First-principles data

ordered Ga2Se1.5Te1.5, atomically thin sheet; HSE06 hybrid DFT; calculated minimum vertical band gap: 1.339 eV
SrHF in F-43m; DFT (PBEsol) (remark: without LO-TO splitting); top zone-centre optical mode: 830 cm-1